Calculations on TaW2Nb in Pm (on the lattice of TaW2Mo) with r2SCAN meta-GGA yield a nearest-neighbor distance averaged over all atoms of 2.741 Å and a Nb-site bond length averaged over the 8 nearest neighbours of 2.768 Å.

Calculations on NiAgIn in F-43m with HSE06 hybrid DFT yield a cell volume per atom of 18.5 Å³ per atom.

With r2SCAN meta-GGA, we obtain for Cd2YAsO6 in R3 a lowest Γ-point phonon frequency excluding acoustic modes (imaginary reported as negative) of 80.55 cm^-1, an orientationally averaged electronic relative permittivity ε_r,∞ of 4.316, an orientationally averaged refractive index in the long-wavelength limit of 2.077 and a birefringence Δn (n_e − n_o) of -0.055.

With DFT (PBEsol), we obtain for monoclinic Ag4Au2TaNbSe7S in Pm, no. 6 a longitudinal wave velocity of the polycrystalline aggregate of 2.758 km/s, a S-wave velocity of the polycrystalline material of 1.496 km/s and an elastic Debye temperature θ_D of 164.5 K.

With mBEEF, we obtain for orthorhombic Ta2NbWRu2 intermetallic in Cmmm, no. 65 (P = 20 GPa) a calculated energy band gap of 0.00 eV.

With rVV10, we obtain for rhombohedral Ca3Bi2Se6 (calcium bismuth selenide) in R-3m, no. 166 an electron effective mass m* of 0.21 m_e.

Calculations on rhombohedral InScZnO4 (indium scandium zinc oxide) in R3m, no. 160 with DFT (PBEsol) yield a ΔH_f of -2.25 eV per atom.

Calculations on tetragonal CuO (copper oxide) in P42/mmc, no. 131 (ε_[001] = +2.4%, uniaxial) with r2SCAN meta-GGA yield a phonon contribution to the basal-plane electrical resistivity at 300 K of 48.32 μΩ·cm, a c-axis electron-phonon resistivity at 300 K of 22.19 μΩ·cm, an EPC constant λ of 0.439 and an electronic MFP λ_e (T = 300 K) of 3.601 nm.

Calculations on wurtzite GaN in P63mc, no. 186 (strained +4.5% in shear between [1-100] and [11-20]) with DFT (PBEsol) yield an energy relative to the unstrained structure of 7.834 meV per atom and a shear component of the stress tensor of 4.903 GPa.

Calculations on orthorhombic TaRuSi (tantalum ruthenium silicide) in Cmcm, no. 63 with DFT (PBEsol) yield a lowest Γ-point phonon frequency excluding acoustic modes (imaginary reported as negative) of 80.65 cm^-1.

Calculations on tetragonal Li4IrCu intermetallic in I422, no. 97 with DFT-LDA yield a ΔH_f of 0.03 eV per atom.

Calculations on Ba2GeSe4 in Ama2 (-0.8% biaxial strain in the (001) plane) with WC yield a calculated energy band gap of 1.80 eV.